First-principles data

ordered Hf0.6Zr0.4N in C2/m by GGA-PBE -> mean atomic volume 11.9 Å3/atom